Q: What does r²SCAN give for Nb_Si in alpha-quartz silicon(IV) oxide (P3_221) (charge +1, atom: O with 1 Si at 1.65 Å and 1 Nb at 1.83 Å, 1.8 Å from the defect)?
A: The ground-state Bader charge of O is -1.31 e and the Bader charge difference Δq of O (defective minus pristine crystal) is 0.31 e.

Q: What does HSE06 on r2SCAN geometries give for an O atom (bonded to 1 In, 1 Ga and 1 Zn; 3.69 Å from the defect) at interstitial H (charge +1; as a hydroxyl; nearest metals Zn at 2.2 Å, Ga at 2.3 Å, In at 2.4 Å, In at 2.6 Å and Zn at 2.7 Å) in a-InGaZnO4 (remark: such values missed their lab check; a learned potential made the glass)?
A: The electric quadrupole coupling constant C_Q of the O-17 nucleus is 6.21 MHz.

Task: estimate the r2SCAN+rVV10 result for CHF3 adsorbed on Ru(0001), with a quarter layer of O in hcp hollows (2×2) (coverage 0.99 per nm², intact).
Answer: net charge of the adsorbed species by Bader partitioning -0.02 e and ΔΦ -0.18 eV

Q: What does r²SCAN give for a Ga atom (bonded to 5 O; 3.31 Å from the defect) at interstitial H (charge +1; as a hydroxyl; nearest metals Ga at 2.4 Å, In at 2.6 Å, In at 2.7 Å, In at 2.9 Å and In at 3.0 Å) in amorphous 1:2:1 indium-gallium-zinc oxide (remark: not checked against measurements; a learned potential made the glass; without the cell's charged background, about 0.2 eV higher per unit of positive charge; with the core hole its sign may differ)?
A: The Ga 1s binding energy shift in the initial-state approximation, relative to the Ga mean in the pristine film is -0.02 eV and the ΔEB(Ga 1s, initial state) with respect to the same site in the defect-free cell is -0.13 eV.

Task: estimate the transition-state theory on r2SCAN+rVV10 result for the reaction C4H9S* → C4H8 + S* + H* at a full inhibitor layer of butanethiol (bound by BuSH + OH* → C4H9S* + H2O; 3.3 per nm²) on amorphous HfO2 with 6.7 OH per 100 Å² of surface (in-plane cell area 1.19 nm²) (remark: this method missed its lab check on layers' densities and losses; one patch of a glass that a learned potential made; with estimated vibrations).
Answer: log10 of the site-normalised net rate (s⁻¹) at 150 °C, parallel reactions not considered -10.5, log10 of the site-normalised net rate (s⁻¹) at 250 °C, parallel reactions not considered -6.1, log10 of the site-normalised net rate (s⁻¹) at 350 °C, parallel reactions not considered -3.1 and log10 of the site-normalised net rate (s⁻¹) at 450 °C, parallel reactions not considered -0.9

Task: estimate the PBEsol ΔSCF on r2SCAN+rVV10 geometries result for a surface Si atom (bonded to 3 Si, and to Cl of the adsorbate; 1.5 Å below the adsorbate-free surface's top heavy atom) beside reacted ZrCl4 (split into Cl3FZr (with F from the slab, on F) and Cl (on Si)) on silicon (100) surface in the 2×1 reconstruction with one fluorine atom bonded to each dimer atom (surface coverage 0.85 nm⁻²) (remark: its lab check passed, but had no case like this; other products may be lower).
Answer: Si 2p3/2 binding energy (referenced to the vacuum level of the adsorbate-free surface, calibrated to one measured line) 106.37 eV and EB(Si 2p3/2) − EB(substrate Si 2p3/2) 0.74 eV

Task: estimate the r2SCAN+rVV10 result for the reaction OH* + MeSO3H → O3SMe* + H2O (surface group's replacement) on hydroxylated monoclinic ZrO2(-111), with 4.5 bridging OH per nm² (1.33 nm² cell) (remark: not checked against measurements).
Answer: pre-reaction adsorption energy, negative when bound -1.29 eV

Q: What does r2SCAN+rVV10 give for Ni_4/1T-HfS2 (monolayer) (lowest-energy 3D or upright configuration)?
A: The shortest intracluster Ni–Ni distance is 2.30 Å, the shortest distance to a surface S atom is 2.09 Å, the net atomic charge summed over the cluster, Bader method is 0.63 e, the ms of the cluster (Hirshfeld, net) is 2.1 Bohr magnetons and the adhesion energy of the cluster to the support, without cluster relaxation energy (positive = attractive) is 6.32 eV.

Task: estimate the transition-state theory on HSE06-D3(BJ)//r2SCAN+rVV10 result for the reaction O-H* + MoOF4 → O-MoOF3* + HF at a full inhibitor layer of acetylacetone (enol) (bound by Hacac + OH* → C5H7O2* + H2O; 3.6 per nm²), less one molecule per cell, on amorphous Al2O3 with 7.2 OH per 100 Å² of surface (supercell area 1.11 nm², p_gas = 10 Pa) (remark: not checked against measurements; one patch of a glass that a learned potential made; the slab has a lower form; with estimated vibrations).
Answer: Arrhenius activation energy for product desorption into the gas phase at 400 °C 0.20 eV and decadic logarithm of the rate constant for release of the gaseous product from the surface in s⁻¹ at 400 °C 12.7

Task: estimate the harmonic transition-state theory on RPBE//rev-vdW-DF2 result for MoOI2* → MoI2* + O* on Mo(110) (remark: a bond is so stretched that an adsorbate may be little more than its pieces; the saddle has no imaginary mode on a rigid slab).
Answer: log10 of the reverse rate constant in s⁻¹ at 300 °C, per site at unit coverages 6.1

Q: What does CCSD(T)//ωB97X-D3(BJ) give for dissociative electron ionisation of isolated SiCl2(SH) (products: SiCl2, SH⁺, 2 e⁻) (remark: not checked against measurements)?
A: The thermochemical threshold at 0 K is 12.30 eV.

Q: What does transition-state theory on optB88-vdW//r2SCAN+rVV10 give for the reaction N-H* + MoCl5 → N-MoCl4* + HCl at a full inhibitor layer of pivalic acid (bound by tBuCOOH + NH2* → C5H9O2* + NH3; 3.4 per nm²), less one molecule per cell, on NH2/NH-terminated amorphous Si3N4 (4.3 NH2/nm², 4.3 NH/nm²) (supercell area 1.16 nm², p_gas = 10 Pa) (remark: not checked against measurements; from a constrained structure, not a true saddle; its edge-sharing tetrahedra may be unusually reactive; one patch of a glass that a learned potential made; the slab has a lower form; the true top may be higher; with estimated vibrations)?
A: The Arrhenius activation energy of the reaction from the adsorbed state at 400 °C is 0.45 eV, the decadic logarithm of the rate coefficient in s⁻¹ for reaction out of the adsorbed state at 400 °C is 9.8 and the lg of the reactive collision probability at the surface at 400 °C is -1.0.